DFT results

formula & system & method & remark & result \\
\hline
amorphous In-Ga oxide (In:Ga = 2:1) & In atom (bonded to 6 O; 3.49 Å from the defect) at interstitial H (charge -1; as a hydroxyl; nearest metals Ga at 2.4 Å, In at 2.5 Å, Ga at 2.6 Å, In at 2.6 Å and In at 2.7 Å) & HSE06 on r2SCAN geometries & such values missed their lab check, which had only other elements; a learned potential made the glass; metals trap two of the electrons, and in HSE06 such forms are almost never as stable as charge +1 & ¹¹⁵In quadrupole coupling C_Q (eQV_zz/h) -238 MHz \\
TiN(111), with a full layer of O in the places of the next N, and H on one O in three, carrying the product of Mo(CO)6 → Mo(CO)5* + CO & reaction Mo(CO)5* + H2 → Mo(CO)5(H2) (which leaves the surface), cell footprint 0.93 nm² & rev-vdW-DF2//r2SCAN+rVV10 & not checked against measurements; the precursor's own reaction is doubtful & activation barrier relative to the adsorbed state 0.81 eV; TS energy relative to separated reactants 0.70 eV; reaction energy from the separated reactants to the adsorbed products 0.08 eV \\